DFT results

With DFT-r2SCAN, we obtain for a (010) slab of MgZr3Pt2PdIn2 (space group Amm2) (13.1 Å slab) a work function of 4.09 eV.
With DFT-r2SCAN, we obtain for a (001) slab of ScPtGe (space group Pnma) (7.4 Å slab) a work function of 3.54 eV.